[r²SCAN] orthorhombic Mn3Al2Ge(100) slab [Cmmm, #65]: electron work function = 4.45 eV
[r²SCAN] orthorhombic TiTaSi(101) slab [Fmmm, #69]: electron work function = 3.89 eV